DFT results

| Crystal | Space group | Case | Theory | Remark | Result |
|---|---|---|---|---|---|
| La<sub>2</sub>ZnNiS<sub>5</sub> | No. 57 | - | r2SCAN+rVV10 | - | density 4.79 g/cm³; energy above competing phases 76 meV/atom; cohesive energy 5.04 eV/atom |
| BiMoO<sub>4</sub> | No. 15 | - | r2SCAN meta-GGA | - | largest atomic moment 0.49 μB; magnetisation 0.13 T; size of the spin polarisation at Fermi level 80 %; lead of parallel spins over the best other order 23 meV per magnetic atom |
| TiAuP | No. 6 | - | r2SCAN+rVV10 | - | density 9.41 g/cm³; energy above competing phases 53 meV/atom; cohesive energy 4.93 eV/atom; states at Fermi level 0.37 per eV per atom |
| NiSc2O4 | P-1 | - | r2SCAN+U | - | largest atomic moment 1.68 μB; magnetisation 0.03 T; lead of parallel spins over the best other order -55 meV per magnetic atom |
| Ag<sub>2</sub>TaSbO<sub>6</sub> | No. 12 | - | r2SCAN, of the electrons alone, at long wavelengths | - | refractive index 2.080; birefringence 0.125 |
| ZnCrF<sub>4</sub> | No. 14 | - | r2SCAN+U | the magnetic order is undecided | largest atomic moment 3.10 μB; magnetisation 0.64 T; lead of parallel spins over the best other order 0.0 meV per magnetic atom |
| Fe<sub>7</sub>CoB<sub>16</sub> | No. 6 | double counting: fixed, bands: r2scan, kelvin: 600 | r2SCAN+DMFT at 600 K with a fixed double counting, paramagnetic | - | paramagnet's gap by DMFT 0.0 eV; mass enhancement by DMFT 1.25; electronic heat capacity coefficient γ by DMFT, per formula unit 20.5 mJ/(mol K²); paramagnet's largest lasting local moment along one axis by DMFT 0.22 μB; largest instantaneous local moment along one axis by DMFT 1.65 μB |
| Sr<sub>6</sub>CoRuSi | No. 11 | - | r2SCAN meta-GGA | - | net moment 0.00 μB per atom |
| NaLi<sub>2</sub>Ti<sub>3</sub>H<sub>3</sub>F<sub>18</sub> | No. 1 | - | r2SCAN0 | - | net moment 0.00 μB per atom |
| Ti<sub>4</sub>O<sub>3</sub>N<sub>2</sub> | No. 71 | - | r2SCAN meta-GGA | - | energy of formation -2.35 eV per atom |
| Sc2RhSi2 | C2/m | (20-1) surface | r2SCAN meta-GGA | - | surface energy 1.32 J/m² |
| Fe<sub>3</sub>In | No. 221 | - | PBEsol+DMFT at 600 K with a fixed double counting, paramagnetic | - | paramagnet's gap by DMFT 0.0 eV; largest instantaneous local moment along one axis by DMFT 2.48 μB; paramagnet's largest lasting local moment along one axis by DMFT 2.08 μB |
| In<sub>2</sub>VAsSe<sub>6</sub> | No. 7 | - | r2SCAN+rVV10 | - | volume 25.3 Å³ per atom |
| Hf<sub>3</sub>V<sub>2</sub>O<sub>8</sub> | No. 10 | - | r2SCAN meta-GGA | - | energy of formation -3.22 eV per atom |
| (0001) Nb<sub>3</sub>VBe<sub>4</sub>B<sub>4</sub> surface | No. 187 | - | r2SCAN meta-GGA | - | surface energy 3.76 J/m² |
| Ni2Sb2Se5 | C2/m | - | r2SCAN+rVV10 | - | density 6.46 g/cm³; energy above competing phases 46 meV/atom; cohesive energy 3.50 eV/atom; states at Fermi level 0.04 per eV per atom |
| LiMg2BiTe | R3m | - | r2SCAN+rVV10 | - | shear modulus 17 GPa; Young's modulus 44 GPa |
| MgAl<sub>2</sub>GeO<sub>6</sub> | No. 148 | - | r2SCAN meta-GGA | - | density 4.57 g/cm³; energy above competing phases 56 meV/atom; cohesive energy 5.76 eV/atom |
| (13-1) Mn<sub>3</sub>CoNi<sub>2</sub> surface | No. 12 | - | r2SCAN meta-GGA | - | work function 4.47 eV |
| TaVWCrAgAl | No. 156 | - | r2SCAN meta-GGA | - | largest atomic moment 3.44 μB; magnetisation 0.00 T; size of the spin polarisation at Fermi level 4 % |
| VMn<sub>2</sub> | No. 139 | - | DFT (PBEsol) | - | density 8.02 g/cm³; energy above competing phases 108 meV/atom; states at Fermi level 1.17 per eV per atom |
| MgC | No. 123 | - | r2SCAN+rVV10 | - | energy of formation 0.16 eV per atom |
| Sr2RuNbO6 | P63/mmc | - | r2SCAN+DMFT at 600 K | - | magnetic ions' share of the states at the poorer edge of the gap by DMFT, taken as 0 if there is no gap or a wide band sets it 0.00 % |
| FeAl2Br8 | C2/m | - | r2SCAN+U+rVV10 | - | energy of formation -1.13 eV per atom |